Simulation summary

## amorphous oxide with a metal composition of In:Ga:Zn = 1:3:2, In atom (with a share of the trapped electrons; neighbours O at 2.15, 2.26, 2.30, 2.37 and 2.62 Å; nearest metal In at 2.90 Å; 2.84 Å from the defect) at interstitial H (charge -1; as a hydroxyl; nearest metals Zn at 2.6 Å, Zn at 2.7 Å, Ga at 2.7 Å, In at 2.8 Å and Ga at 2.9 Å)
HSE06 on r2SCAN geometries results
remark: such values missed their lab check, which had only other elements; a learned potential made the glass; metals trap two of the electrons, and in HSE06 such forms are almost never as stable as charge +1
¹¹⁵In C_Q: -327 MHz
quadrupolar asymmetry: 0.70